According to rev-vdW-DF2, monoclinic MoPt2S6 (C2/m, #12) has a V/N of 18.6 Å3/atom. At the PET-MAD-S 1.6 (machine-learned potential) level, monoclinic LiAgPb2S3 (Cm, #8) (keeping the NaLiPb2S3 lattice) shows a Hill shear modulus of 14.25 GPa, a polycrystalline Young's modulus (Hill) of 35.11 GPa, an isotropic Poisson ratio (VRH) of 0.232, a polycrystalline longitudinal elastic wave velocity v_l of 2.690 km s⁻¹, a polycrystalline transverse sound velocity of 1.589 km s⁻¹ and a Debye temperature from elastic constants of 176.3 K. At the PBEsol+DMFT level, NbTaAl (P63/mmc) shows a largest long-lived d-shell local moment in the paramagnetic state of 0.094 μ_B, a maximum equal-time d-shell moment of 1.750 μ_B and a quasiparticle mass enhancement 1/Z of 1.054. At the EAM (force field) level, monoclinic Co3Ni7 (C2/m, #12) shows a V/N of 11.0 Å3/atom. At the PBEsol level, monoclinic Cr3Ru7 (C2/m, #12) shows a mean density of states in a window of roughly ±0.2 eV centred on E_F of 1.204 states/eV per atom. At the PBEsol level, FeCoNi6 (Cmcm) (+1% biaxial strain in the (010) plane, other dimensions held) shows a mean density of states in a window of roughly ±0.4 eV centred on E_F of 1.114 states/eV per atom, a spin polarization near the Fermi level of -66.38 %, a maximum local spin moment of 2.853 μ_B, a strain-induced change in total energy of 3.061 meV per atom and a mean in-plane stress σ_∥ (positive = tensile) of 4.594 GPa. According to optB88-vdW, TaW3Se8 (Pmm2) (+1.6% biaxial strain in the (010) plane, other dimensions held) has a mean density of states in a window of roughly ±0.4 eV centred on E_F of 0.289 states/eV per atom. According to MGGAC, orthorhombic calcium iodide (Pnma, #62) has a calculated E_g^dir of 4.609 eV. According to HSE06, rhombohedral LuCr2AlO6 (R3, #146) (keeping the ScCr2AlO6 lattice) has an average nearest-neighbour interatomic distance of 1.928 angstrom and a ⟨d⟩ from the Lu site to its 6 NNs of 2.201 angstrom. At the PBEsol level, tetragonal La2Pt4InCd3 (P-4m2, #115) shows a R(589 nm) of 56.55 %, a n at 589 nm of 1.938, a k at 589 nm of 3.034, a n at 193 nm of 1.202 and a k at 193 nm of 1.659. According to r²SCAN, Co2AlSn (P4/mmm) (P4/mmm order with 33% unlike pairs) (remark: doubtful: it includes the strain energy of another functional's geometry) has an energy relative to the P4/mmm ordering with 67% unlike pairs of 7.703 meV per atom. According to r2SCAN+D3(BJ), monoclinic sulfur (P2_1/c, #14) (+2% biaxial strain parallel to (010), zero out-of-plane strain) (remark: doubtful) has a m_e* of 1.62 m0.